Computed values

Calculations on LaAgGa2Al (space group I-4m2, no. 119) with BEEF-vdW yield an enthalpy of formation of -0.48 eV per atom.